Computed values

Formula, System, Theory, Remark, Result
a single Rh adatom at a B step (with a triangular microfacet) of Pt(111), -, transition-state theory on RPBE with PBEsol's prefactor, the same calculation in r2SCAN+rVV10 missed its lab check on barriers; functionals disagree on its spin, rate per path of descending the step by a hop (25 °C) 110 s⁻¹; rate per path of descending the step by a hop (100 °C) 14000 s⁻¹; rate per path of descending the step by a hop (250 °C) 3.3e+06 s⁻¹; rate per path of descending the step by a hop (400 °C) 6.9e+07 s⁻¹
m-phase HfO2 (P21/c) containing magnesium at 3.12% and tantalum at 6.25% of all cations, "cell and ions relaxed to zero stress, single Hf29Ta2MgO64 SQS cell", DFT-LDA, not checked against measurements, mean optical permittivity 5.02
H2O adsorbed on Ru(0001) precovered with 6.9 Cl per nm², 1.02 nm² cell, r²SCAN+rVV10//rev-vdW-DF2, the same calculation in rev-vdW-DF2 missed its lab check on clean surfaces, adsorption energy (negative if bound) -0.87 eV; change in adsorption energy from the clean surface (positive if weaker) -0.13 eV
amorphous In-Ga-Zn oxide (In:Ga:Zn = 1:2:1), "O atom (bonded to 1 In, 1 Ga and 1 Zn; 2.41 Å from the defect) at an O vacancy with two H 2.2 and 4.7 Å away (charge +2; as one H on metal and a hydroxyl; the missing O was bonded to 2 In, 1 Ga and 1 Zn; the metals nearest to the vacant site are Zn at 2.0 Å, Ga at 2.1 Å, In at 2.5 Å, In at 2.9 Å and Ga at 3.2 Å)", LAK on r²SCAN geometries, such values missed their lab check; a learned potential made the glass, quadrupole coupling C_Q of ¹⁷O 5.22 MHz
adsorbed RuCl2(CO)3 on Al-terminated RuAl(100) carrying 3.7 pre-adsorbed Cl per nm², simulation cell of 1.07 nm² in the surface plane, RPBE//rev-vdW-DF2, the same calculation in rev-vdW-DF2 missed its lab check on clean surfaces; the search may have missed a lower arrangement of the layer, adsorption energy (negative if bound) -2.25 eV
HfO2/SiO2/strained-Si0.5Ge0.5(001) stack (Si in-plane lattice parameter), Si atom (bonded to 4 Si at 2.35 to 2.37 Å; 2.8 Å from the defect's centre; 7.4 Å into the Si0.5Ge0.5 from the Si0.5Ge0.5/SiO2 interface at the channel's upper face) at interstitial H (charge -1; 7.2 Å into the Si0.5Ge0.5 from the Si0.5Ge0.5/SiO2 interface at the channel's upper face) in a stack, HSE06 ΔSCF, atoms' shifts narrowly missed their lab check; one small model of the interface; the alloy is an ordered stand-in; the frozen core made Si's shifts 12% too large in test molecules, core-level Si 2p binding-energy shift (relative to the same atom without the defect) -0.29 eV
PtSSe (S-Pt-Se from the bottom) on PtSe2 bilayer in AbC AbC stacking, "stacking order: bottom → top, anions: uppercase, in-plane lattices: strained to match", rev-vdW-DF2, not checked against measurements, computed band gap 0.30 eV
arsenic replacing a dangling-bond germanium atom back-bonded to three germanium atoms close to the Ge(001)–GeO2 interface, "Ge side of interface 2, d = 1.4 Å", DFT (r2SCAN), one site in one model; shallow levels aren't counted, stable charge across the gap of Ge 0.00 e
InP, "Cl dopant on a P site, neutral, Cl relaxed off-center, resembling a vacancy-interstitial pair", DFT (r2SCAN), "rough, as an atom is too loosely held to be harmonic", stretching force constant between Cl and In (the 2 nearest In among the neighbors of Cl and of its starting site) 2.8 eV/Å²; stretching force constant between Cl and In (the 3rd to 4th nearest In among the neighbors of Cl and of its starting site) 0.6 eV/Å²
substitutional Si on the S site in freestanding 1T-ZrS2 monolayer, -, rev-vdW-DF2, depends on the cell's size; such values missed their lab check, transition level above valence band (+1/0) 0.96 eV; transition level below conduction band (+1/0) 0.17 eV; transition level relative to the vacuum level (+1/0) -5.63 eV
clean Al-adatom-reconstructed AlN(0001)-2×2, "reaction B(C2H5)3(g) → B(C2H5)2* + C2H5* (dissociative adsorption; B(C2H5)2 goes to the Al adatom and C2H5 to the Al rest atom) at an adatom and the nearest rest atom (bare Al and bare Al), periodic cell with a 1.00 nm² cross section", r²SCAN+rVV10, -, "change in the cell's outward dipole (at the transition state, from the surface before the step) 0.40 e Å; Hirshfeld charge of the reacting B atom (at the transition state) 0.02 e; Hirshfeld charge of the reacting C atom (at the transition state) -0.15 e; change in the cell's outward dipole (with the products adsorbed, from the surface before the step) 0.42 e Å"
second transition state in the aqueous oxidation of the Si-H bond of Si(OSiH3)2(SiH3)-H (a cluster model of silicon's native oxide) by H2O2 with NH3, "3 further explicit waters, etchant at 1 mol/L, its parts already together, multistep oxidation; at this point: H-O forms, Si-H breaks, O-O breaks and H transfer", ωB97M-V/SMD//B3LYP-D4, "probably too high, as this functional overestimates saddles with a long O-O bond", Si-H Wiberg bond order (bond to the leaving group) 0.49; intrinsic atomic orbital charge on the central Si 1.31 e; intrinsic atomic orbital charge on the leaving H -0.17 e